When cyclo[CH(SiH<sub>2</sub>)CHCHCHCH](ads) on TiSi(210) (Si-terminated, axis convention b < c < a) is calculated with rev-vdW-DF2, the shortest Si(adsorbate)–Si(surface) bond length is 2.27 Å, the shortest adsorbate-to-substrate Si–Ti bond distance is 2.62 Å, the shortest adsorbate-to-substrate H–Ti bond distance is 2.00 Å, the longest Si–H bond in the adsorbed species is 1.57 Å, the d(Si–C) in the adsorbate is 1.93 Å and the longest carbon-carbon bond length in the adsorbate is 1.50 Å.
We ran rev-vdW-DF2 on SiF adsorbed on Mo(110) with an Si precoverage of 14.3 nm⁻² (slab cell with a surface area of 1.12 nm²) and found that its shortest Si(adsorbate)–Si(surface) bond length is 2.33 Å and its d(F–Si) in the adsorbate is 1.61 Å.
When SiH<sub>2</sub>F on the Si/Ti-terminated C54 TiSi<sub>2</sub>(131) surface (a < b < c setting) is calculated with rev-vdW-DF2, the shortest Si(adsorbate)–Si(surface) bond length is 2.48 Å, the shortest adsorbate-to-substrate Si–Ti bond distance is 2.72 Å, the shortest adsorbate-to-substrate H–Ti bond distance is 1.92 Å, the d(F–Si) in the adsorbate is 1.63 Å and the longest Si–H bond in the adsorbed species is 1.65 Å.
When SiHBr adsorbed on Si-terminated tetragonal WSi2(112) is calculated with rev-vdW-DF2 (remark: the surface itself rearranges), the shortest Si(adsorbate)–Si(surface) bond length is 2.27 Å, the shortest adsorbate-to-substrate Si–W bond distance is 2.56 Å, the d(Si–H) in the adsorbate is 1.50 Å and the d(Si–Br) in the adsorbate is 2.27 Å.
When SiHCl adsorbed on the Si-terminated NbSi<sub>2</sub>(10-12) surface is calculated with rev-vdW-DF2, the shortest Si(adsorbate)–Si(surface) bond length is 2.55 Å, the shortest adsorbate-to-substrate Si–Nb bond distance is 2.56 Å, the shortest adsorbate-to-substrate H–Nb bond distance is 1.90 Å, the d(Si–H) in the adsorbate is 1.75 Å and the d(Si–Cl) in the adsorbate is 2.08 Å.
When SiCl2 adsorbed on Rh(111) precovered with 15.9 Si per nm² (1.01 nm² cell) is calculated with rev-vdW-DF2, the shortest Si(adsorbate)–Si(surface) bond length is 2.40 Å and the longest Cl–Si bond in the adsorbed species is 2.09 Å.
We ran rev-vdW-DF2 on SiF2CH3 adsorbed on Ni/Si-terminated NiSi(111) and found that its shortest Si(adsorbate)–Si(surface) bond length is 2.36 Å, its d(C–H) in the adsorbate is 1.10 Å, its d(C–Si) in the adsorbate is 1.86 Å and its d(Si–F) in the adsorbate is 1.61 Å.
When Si-terminated NiSi<sub>2</sub>(111) slab with adsorbed cyclo[C(CH<sub>2</sub>CH<sub>3</sub>)(SiI<sub>2</sub>)CHCHCHCH] is calculated with rev-vdW-DF2, the shortest Si(adsorbate)–Si(surface) bond length is 2.31 Å, the shortest adsorbate-to-substrate C–Si bond distance is 2.01 Å, the longest carbon-carbon bond length in the adsorbate is 1.60 Å, the d(C–Si) in the adsorbate is 1.92 Å and the longest Si–I bond in the adsorbed species is 2.52 Å.
We ran r2SCAN+rVV10 on SiCl<sub>2</sub> adsorbate on a bare silicon (100) substrate, p(2×2) buckled-dimer surface (adsorbed as the whole molecule, 0.85 per square nanometre) (remark: at best metastable, as a reacted form is lower in r2SCAN+rVV10) and found that its shortest bond length between adsorbate Si and surface Si is 2.31 Å and its largest change in d(Si–Cl) from the free to the adsorbed molecule is -0.032 Å.
We ran rev-vdW-DF2 on SiF<sub>3</sub> surface species on an MoSi<sub>2</sub>(112) slab (tetragonal, Si-terminated) and found that its shortest Si(adsorbate)–Si(surface) bond length is 2.33 Å and its d(F–Si) in the adsorbate is 1.60 Å.
When SiH adsorbed on Si-terminated ZrSi2(021) (axes c < a < b) is calculated with rev-vdW-DF2, the shortest Si(adsorbate)–Si(surface) bond length is 2.25 Å, the shortest adsorbate-to-substrate Si–Zr bond distance is 2.91 Å and the d(Si–H) in the adsorbate is 1.49 Å.
We ran rev-vdW-DF2 on atomic Si adsorbed on Si-terminated HfSi(210) (axes b < c < a) and found that its shortest Si(adsorbate)–Si(surface) bond length is 2.30 Å and its shortest adsorbate-to-substrate Si–Hf bond distance is 2.93 Å.
We ran rev-vdW-DF2 on SiHCl2 adsorbed on Si-terminated TaSi2(10-12) (remark: some starts fell apart, so it may be short-lived) and found that its shortest Si(adsorbate)–Si(surface) bond length is 2.31 Å, its shortest adsorbate-to-substrate Si–Ta bond distance is 2.82 Å, its shortest adsorbate-to-substrate H–Ta bond distance is 1.99 Å, its d(Cl–Si) in the adsorbate is 2.07 Å and its d(Si–H) in the adsorbate is 1.60 Å.
When SiClF adsorbed on Si-terminated PtSi(011) (axes b < a < c) is calculated with rev-vdW-DF2, the shortest Si(adsorbate)–Si(surface) bond length is 2.45 Å, the shortest adsorbate-to-substrate Si–Pt bond distance is 2.45 Å, the d(F–Si) in the adsorbate is 1.62 Å and the d(Si–Cl) in the adsorbate is 2.08 Å.
When SiBrCl adsorbed on Si-terminated Mo3Si(110) is calculated with rev-vdW-DF2, the shortest Si(adsorbate)–Si(surface) bond length is 2.37 Å, the shortest adsorbate-to-substrate Si–Mo bond distance is 2.46 Å, the shortest adsorbate-to-substrate Br–Mo bond distance is 2.81 Å, the d(Cl–Si) in the adsorbate is 2.08 Å and the d(Si–Br) in the adsorbate is 2.39 Å.
We ran rev-vdW-DF2 on SiH2I adsorbed on Si-terminated CoSi2(111) precovered with 16.1 Si per nm² (1.12 nm² cell) and found that its shortest Si(adsorbate)–Si(surface) bond length is 2.36 Å, its d(Si–H) in the adsorbate is 1.49 Å and its d(Si–I) in the adsorbate is 2.47 Å.